Calculated properties

At the rev-vdW-DF2//r2SCAN+rVV10 level, the etch step (*O)SiF3 + H2O(g) → *OH + SiF3(OH)(g) (H2O breaking the last Si-O back bond; once the site has reacted with 2 HF) on α-cristobalite SiO2(101) with 4.9 ≡Si-OH per nm² (one OH per surface Si bearing it) (1.63 nm² cell) (remark: r2SCAN+rVV10 missed its lab check on barriers) shows an activation energy Ea, referenced to the adsorbed state of 1.32 eV, a transition-state energy relative to the separated reactants of 0.68 eV and an activation energy of the reverse reaction, measured from the adsorbed products of 0.99 eV.
According to optB88-vdW//r2SCAN+rVV10, the reaction SiHCl3 → SiHCl2* + Cl* (opening one of the surface's Si-Si bonds) on 2×1-reconstructed Si(100) with both atoms of each dimer terminated by one H apiece (1.18 nm² cell) (remark: r2SCAN+rVV10 missed its lab check on barriers; a lower path may exist) has an activation energy Ea referenced to the adsorbed state of 2.31 eV and a transition-state energy relative to the separated reactants of 1.89 eV.